Calculated properties

RPBE on rescaled r²SCAN geometries run on osmium (P6₃/mmc), free-standing (0001) slab, 3.02 nm thick,, 14 atomic layers (remark: this method missed its lab check on elements' work functions) finished: Φ = 5.15 eV
r²SCAN ΔSCF on r²SCAN+rVV10 geometries run on pristine (0001) facet of α-phase Al₂O₃, C atom (bonded to 3 H and C; one of 6 alike) of intact adsorbed SiH2(NHtBu)2, coverage 0.73 per nm² (remark: not checked against measurements; partly dissociated, with a bond stretched by over 18%; a bond of the surface opens) finished: core-level C 1s binding-energy shift (relative to C bonded to 3 H and C in gaseous SiH2(NHtBu)2) = -0.45 eV, initial-state part of the C 1s shift (relative to C bonded to 3 H and C in gaseous SiH2(NHtBu)2) = 0.33 eV, final-state (screening) part of the C 1s shift (relative to C bonded to 3 H and C in gaseous SiH2(NHtBu)2) = -0.78 eV
B2GP-PLYP-D3(BJ)//ωB97X-D3(BJ) run on gaseous AlH2(iPr), name: dihydrido(isopropyl)aluminium finished: IP_vert = 9.34 eV, AIE = 8.37 eV
DFT (PBEsol) run on layered Ruddlesden-Popper perovskite Sr₂ZrO₄, (001) film at -2% biaxial strain, space group Pbca, the ideal Ruddlesden-Popper cell's axes a ≤ b (remark: the same calculation in r2SCAN+rVV10 missed its lab check; r2SCAN+rVV10 missed a lab check of how strain shifts anatase's soft mode) finished: frequency of the a-polarised soft phonon = 84 cm⁻¹, frequency of the b-polarised soft phonon = 84 cm⁻¹, frequency of the soft mode polarized along c = 181 cm⁻¹, soft-mode dielectric strength normalised to the sum over all polar phonons (E ∥ a) = 0.13, soft-mode fraction of the ionic dielectric tensor component ε_ion,bb = 0.13, relative contribution of the soft mode to the lattice dielectric constant along c = 0.24